Calculated properties

- the reaction Ta(cyclo[CCHCHCHCH])* → Ta* + cyclo[CCHCHCHCH]* on N-terminated ε-TaN(10-11): harmonic transition-state theory on r²SCAN+rVV10//rev-vdW-DF2 (remark: the same calculation in rev-vdW-DF2 missed its lab check on barriers; a much lower path may exist) log10 kf(200 °C) in s⁻¹ -14.2, log10 kf(300 °C) in s⁻¹ -9.4, log10 kf(400 °C) in s⁻¹ -5.9, log10 of the site-normalized backward rate constant in s⁻¹ at unit coverages, 300 °C 0.2